{"compound": "KScSeTe", "space_group": "R3m", "system": "Te_Se (q = 0) center, 28-atom supercell, elemental reference states", "method": "PBEsol", "formation energy E_f [eV]": 0.82}
{"compound": "B2 RhZn", "system": "(1 1 0) surface, thickness t = 10.5 Å", "method": "r2SCAN", "WF [eV]": 4.87}
{"compound": "TaMo3Se4Te4", "space_group": "P1", "system": "Te_Se (q = 0) center (site 2 of 4), 24-atom host supercell", "method": "r2SCAN+rVV10", "DOS near EF (about ±0.4 eV) [states/eV per atom]": 0.268}
{"compound": "Hg6As3PCl4", "space_group": "P1", "method": "rev-vdW-DF2", "enthalpy of formation [eV/atom]": -0.31}
{"compound": "intermetallic ZrIr2Pd", "space_group": "P4/mmm", "system": "Hf_Zr center, on 1 of 8 sublattice sites", "method": "PBEsol", "DOS near EF (about ±0.4 eV) [states/eV per atom]": 0.674}
{"compound": "intermetallic Hf3Pt2Ag3", "space_group": "P-62m", "method": "r2SCAN", "volumetric mass density [g/cm3]": 13.72, "mean NN distance [angstrom]": 2.780, "cell length a [angstrom]": 7.253, "cell parameter along the c axis [angstrom]": 3.319, "average distance d_avg from Hf to the 12 nearest atoms [angstrom]": 3.012}
{"compound": "WV2O5N", "space_group": "Pc", "system": "distant dopant pair", "method": "HSEsol", "DOS near EF (about ±0.4 eV) [states/eV per atom]": 0.022, "degree of spin polarisation around EF [%]": 99.91, "net magnetic moment of the simulation cell (spin only) [μ_B]": 6, "highest spin moment of any atom [μ_B]": 1.436}
{"compound": "Rb2CuTaSe4 (rubidium copper tantalum selenide)", "space_group": "Fddd", "system": "(0 1 0) surface, thickness t = 10.4 Å", "method": "HSE06", "calculated direct band gap [eV]": 2.312}
{"compound": "intermetallic Pt7Sn", "space_group": "Fm-3m", "method": "HSE06", "DOS near EF (about ±0.4 eV) [states/eV per atom]": 0.753}
{"compound": "intermetallic PdAu12Ag3", "space_group": "P4/mmm", "system": "Ag_Au (q = 0) center (site 4 of 5), 32-atom supercell, elemental reference states", "method": "SCAN", "remark": "doubtful: it includes the strain energy of another functional's geometry", "formation energy E_f [eV]": -0.12}
{"compound": "intermetallic MgY2", "space_group": "P4/mmm", "system": "Zr_Y center (13-fold site), on 1 of 16 sublattice sites", "method": "optB88-vdW", "DOS near EF (about ±0.4 eV) [states/eV per atom]": 1.294}
{"compound": "CdClI", "system": "2D form", "method": "HSE06", "calculated largest eigenvalue gap in the neighborhood of the Fermi level [eV]": 3.908, "calculated HOMO-LUMO gap [eV]": 3.908}
{"compound": "In2GaTe2Se", "space_group": "I4mm", "system": "(100) surface, 6.3 Å film", "method": "r2SCAN", "WF [eV]": 4.58}
{"compound": "Cu2RhSe4 (copper rhodium selenide)", "space_group": "P2/m", "method": "PET-OMat-S (machine-learned potential)", "wavenumber of the lowest-lying optical phonon at the Brillouin zone centre (negative if imaginary) [1/cm]": 71.82}
{"compound": "Lu3InO6 (lutetium indium oxide)", "space_group": "R-3", "method": "r2SCAN+D3(BJ)", "calculated bandgap energy [eV]": 3.77}
{"compound": "InYAl2N4", "space_group": "P3m1", "system": "O substituting for N (next to 3 In and 1 Y), under +3% of biaxial strain in the (0001) plane (on the ordered crystal's own axes), 25% O", "method": "LDA", "calculated largest eigenvalue gap in the neighborhood of the Fermi level [eV]": 0.219, "calculated HOMO-LUMO gap [eV]": 0.000}
{"compound": "Si", "space_group": "C2/m", "system": "(1 1 0) surface, film thickness: 10.8 Å, termination: H", "method": "HISS", "CBM depth below vacuum [eV]": 3.14}
{"compound": "Mg3SnSTeSe2", "space_group": "Cm", "method": "WC", "hole effective mass mh* harmonically averaged over directions [mₑ]": 0.433, "excess enthalpy over a mechanical mixture of Cm Mg3SnSSe3 and Cm Mg3SnSTe3 [meV per atom]": 12.59}
{"compound": "intermetallic La3ZnIn2", "space_group": "P-3m1", "system": "(10-10) surface, thickness t = 9.4 Å", "method": "LDA", "DOS near EF (about ±0.2 eV) [states/eV per atom]": 0.911}
{"compound": "MgCd2HgTe4", "system": "(11-20) film, about 9 Å thick, with S for the outermost Te", "method": "HSE06", "ionization energy [eV]": 5.92}
{"compound": "Zr2Hf4SeS", "space_group": "Amm2", "method": "r2SCAN", "DOS near EF (about ±0.4 eV) [states/eV per atom]": 0.564, "VRH shear modulus G [GPa]": 60.73, "E_VRH [GPa]": 157.3, "excess enthalpy over a mechanical mixture of Cmcm ZrHf2S and Cmcm ZrHf2Se [meV per atom]": 2.910, "Poisson's ratio (Voigt–Reuss–Hill average)": 0.295, "polycrystalline P-wave velocity [km s⁻¹]": 4.427}
{"compound": "intermetallic RhPdCuIn", "space_group": "F-43m", "system": "V_Pd (q = 0) center, 32-atom host supercell", "method": "r2SCAN", "average displacement of first-nearest-neighbor atoms away from the defect site [angstrom]": -0.097, "largest atomic shift in the host crystal [angstrom]": 0.155}
{"compound": "ordered Sn0.125Ge0.875Se", "space_group": "Pm", "system": "V_Se (q = 0) center (site 8 of 8), 32-atom supercell, elemental reference states", "method": "PET-MAD-S 1.6 (machine-learned potential)", "remark": "doubtful: it includes the strain energy of another functional's geometry", "formation energy E_f [eV]": 2.68}
{"compound": "h-BaTiO3", "system": "Na_Ba center (site 1 of 2), on 1 of 6 sublattice sites", "method": "TASK", "calculated largest eigenvalue gap in the neighborhood of the Fermi level [eV]": 2.521, "calculated HOMO-LUMO gap [eV]": 0.000, "experiment": "BaTiO3 (P4mm): band gap = 3.3 eV (n-type)"}